With r²SCAN, we obtain for an H atom (neighbours In at 1.79 Å (which has 4 O), In at 2.16 Å (5 O); nearest O at 2.80 and 2.82 Å) at an O vacancy holding one H (charge 0; as H on metal; the missing O was bonded to 2 In, 1 Ga and 1 Zn; nearest metals In at 1.9 Å, In at 2.5 Å, Zn at 2.6 Å, Ga at 2.9 Å and Zn at 3.4 Å) in InGaZnO4 in a low-density amorphous state at 4.75 g/cm³ (remark: not checked against measurements; a learned potential made the glass; it may ionize in a larger cell; this form is never the stable one in HSE06) a Fermi contact term of the ¹H hyperfine interaction of 14.1 MHz, a smallest-magnitude eigenvalue of the ¹H hyperfine matrix of 13.3 MHz, a second-strongest principal hyperfine coupling to the hydrogen-1 nucleus of 13.6 MHz and a largest-magnitude principal value of the ¹H hyperfine tensor of 15.3 MHz.